First-principles data

crystal & case & method & remark & log10 of the prefactor of the reaction from the adsorbed state in s⁻¹ (400 °C) \\
\hline
amorphous HfO2 bearing 6.7 fluorine atoms per square nanometer & reaction MoO2Cl2 → MoO2Cl* + Cl* at a full inhibitor layer of butanethiol (bound by BuSH + F* → C4H9S* + HF; 4.2 per nm²), less one molecule per cell,, 10 Pa gas pressure, 1.19 nm² cell & transition-state theory on r2SCAN+rVV10 & not checked against measurements; an unconfirmed saddle; one patch of a glass that a learned potential made; the slab has a lower form; with estimated vibrations & 13.2 \\